baddeleyite (ZrO₂), (100)-plane biaxial strain: +0.8% by PBE (remark: doubtful) => hole mass (harmonic mean over directions) 2.829 m_e
BiAlO₃ (space group R3m), (0001)-plane biaxial strain: +1% by GLLB-SC (remark: doubtful) => hole mass (harmonic mean over directions) 1.589 m_e